Computed values

- SnAl3Ni4RuLa6 (space group P-6m2), neutral ruthenium-on-aluminum antisite, calculated in a cell of 30 atoms: PBEsol+DMFT largest lasting moment of a d shell in the paramagnet 0.158 μB, largest instantaneous moment of a d shell 1.524 μB
- Ge2Si13C (space group Cm): mTASK density of states within about 0.4 eV of the Fermi level 0.017 states/eV per atom
- RhIr2 (space group P-3m1), (0001) facet, film thickness 19.8 Å: DFT (LDA) work function 5.9 eV
- In3Sr5 (space group Fmmm), zirconium at the strontium position (8-fold site), substituted fraction x = 1/20: hybrid DFT (HSE06) density of states within about 0.4 eV of the Fermi level 0.784 states/eV per atom
- Ag2Mg5Ca (space group Immm), (100) facet, film thickness 9.0 Å: r2SCAN+SOC calculated band gap 0.0 eV
- TaMg2N3 (space group C2/c): HLE17 hole mass (harmonic mean over directions) 0.677 m_e
- Cu2ScMg (space group P4/mmm), zinc at the copper position, substituted fraction x = 1/16: DFT (r2SCAN) density of states within about 0.4 eV of the Fermi level 0.487 states/eV per atom
- SnY2C (space group P63/mmc), (10-10) facet, film thickness 9.3 Å: WC work function 2.3 eV
- Ba2SrAl2SnO9 (space group P-3m1): DFT (PBEsol) calculated band gap 0.0 eV
- AgCsO (space group I4/mmm), neutral oxygen interstitial, 36-atom cell, chemical potentials of the pure elements: SevenNet-0 (machine-learned potential) formation energy 0.1 eV
- Na2NiPbO4 (space group P2/m), F substituting for O (next to 3 Na, 2 Ni and 1 Pb), 6.25% F: mTASK net spin moment of the cell 8.997 μB, largest spin moment on one atom 1.741 μB
- GaCoFeZr (space group F-43m), neutral gallium monovacancy, calculated in a cell of 32 atoms: DFT (PBEsol) mean outward shift of the defect site's first shell of neighbours 0.034 Å, largest shift of a host atom 0.050 Å